formula & symmetry & system & functional & result \\
\hline
ZnSnP$_{14}$ & Pnma, orthorhombic & +3% uniaxial strain along [010], other dimensions held & HSE06 hybrid DFT & mean nearest-neighbour (NN) spacing 2.251 angstrom; shortest bond length from Zn to its first coordination sphere 2.457 angstrom; distance from zinc to the furthest atom in its first coordination sphere 2.513 angstrom \\
MnI$_{3}$ & P6$_{3}$/mcm, hexagonal & spins up-up-down-down & rev-vdW-DF2 & mean nearest-neighbour (NN) spacing 2.760 angstrom \\
In$_{6}$AlAs$_{6}$P & R3m, rhombohedral & -3% biaxial strain in the (0001) plane, other dimensions held & HSE06 hybrid DFT & mean nearest-neighbour (NN) spacing 2.525 angstrom; shortest bond length from As to its first coordination sphere 2.488 angstrom; distance from arsenic to the furthest atom in its first coordination sphere 2.612 angstrom \\
YCu$_{2}$O$_{4}$ & I4$_{1}$/a, tetragonal & +3% biaxial strain in the (001) plane, other dimensions held & r2SCAN meta-GGA & mean nearest-neighbour (NN) spacing 1.979 angstrom; shortest bond length from Cu to its first coordination sphere 1.905 angstrom; distance from copper to the furthest atom in its first coordination sphere 1.917 angstrom \\
Li$_{7}$TaO$_{6}$ & R3, rhombohedral & +1.5% shear strain between [11-20] and [1-100] & HSE06 hybrid DFT & mean nearest-neighbour (NN) spacing 1.915 angstrom; shortest bond length from Ta to its first coordination sphere 1.977 angstrom; distance from tantalum to the furthest atom in its first coordination sphere 2.026 angstrom \\
NiCuAl$_{2}$ & Cmme, orthorhombic & on the lattice of IrCuAl2 & r2SCAN meta-GGA & mean nearest-neighbour (NN) spacing 2.552 angstrom; ⟨d$_{NN}$⟩ (Ni site, 14-fold coordination) 2.766 angstrom \\
In6AlAs7 & R3m & on the lattice of In6AlSb7 & r2SCAN meta-GGA & mean nearest-neighbour (NN) spacing 2.789 angstrom; ⟨d$_{NN}$⟩ (As site, 4-fold coordination) 2.816 angstrom \\
TiGeSeTe$_{3}$ & Cmc2$_{1}$, orthorhombic & on the lattice of ZrGeSeTe3 & r2SCAN+D3(BJ) & mean nearest-neighbour (NN) spacing 2.628 angstrom; ⟨d$_{NN}$⟩ (Ti site, 8-fold coordination) 2.856 angstrom \\